Simulation summary

* bare anatase TiO2(001), recoil ejection of O from the surface, T = 0 K, cell area A = 1.28 nm², E_recoil = 10.17 eV, outward and ⊥ surface, O bound to 2 substrate Ti atoms, height −0.01 Å relative to the topmost atom, single trajectory: r2SCAN molecular dynamics kinetic energy of O along the surface normal at t = 4.93 fs 9.25 eV, kinetic energy of O along the surface normal at t = 10.32 fs 6.88 eV, kinetic energy of O along the surface normal at t = 15.59 fs 4.66 eV, kinetic energy of O along the surface normal at t = 23.34 fs 2.99 eV, kinetic energy of O along the surface normal at t = 32.7 fs 1.97 eV, kinetic energy of O along the surface normal at t = 43.88 fs 1.30 eV